Computed values

crystal  system  functional  remark  result
MgZnO2 (Pmc21) with Ga on 12.5% of the Zn sites (2.6×10²¹ cm⁻³)  ordered alloy, periodic array of neutral dopants, at the undoped r2SCAN lattice, no spin-orbit coupling  LAK on r2SCAN geometries  not checked against measurements  electron–dopant scattering potential (rms matrix element × cell volume) for states 0.96 Å⁻¹ apart and 1.88 eV from the band edge 24 eV Å³
an In dangling bond (backed by two P and one O) near the interface of Al2O3 on In-terminated InP(001)  0.4 Å into the InP from interface 2, the lower cation-terminated (001) face of InP against Al2O3, total charge +1, reaction: In-H + H on an anion → bare In + H2  hybrid DFT (HSE06)  one path at one site in one model; the atom ends bonded to another, not bare; not checked against measurements  activation energy of the reverse reaction 0.33 eV; energy of reaction (final minus initial state) 0.42 eV